PBEsol on rescaled r²SCAN geometries gives an extra O atom in amorphous TiB2 (in one cell, at the most stable site, with nearby atoms Ti 1.96, Ti 1.98, Ti 1.99, Ti 2.11, Ti 2.11 Å away, without zero-point energy) (remark: not checked against measurements; the glass itself settled at a site, which makes this unsure; a most stable site has a host atom moved to another place, and a lower one may have been missed; a learned potential made the glass) a solution energy per atom at the most stable site relative to triplet O$_{2}$ gas of -3.85 eV.